Calculations on In12GaSn3 (No. 123) with DFT (r2SCAN) yield an abs. cross section per particle volume (small sphere in water, 400–700 nm) of 4.1 μm²/μm³ and an abs. cross section per particle volume (small sphere in water, 700–1350 nm) of 1.3 μm²/μm³.
With DFT (r2SCAN), we obtain for Heusler Co2ZrSn (Fm-3m) an abs. cross section per particle volume (small sphere in water, 400–700 nm) of 6.5 μm²/μm³ and an abs. cross section per particle volume (small sphere in water, 700–1350 nm) of 2.7 μm²/μm³.
With DFT (r2SCAN), we obtain for YPtSi (I41md) an abs. cross section per particle volume (small sphere in water, 400–700 nm) of 28 μm²/μm³ and an abs. cross section per particle volume (small sphere in water, 700–1350 nm) of 7.4 μm²/μm³.
Calculations on DyCo6Ge6 (No. 191) with DFT (r2SCAN) yield an abs. cross section per particle volume (small sphere in water, 400–700 nm) of 12 μm²/μm³ and an abs. cross section per particle volume (small sphere in water, 700–1350 nm) of 4.7 μm²/μm³.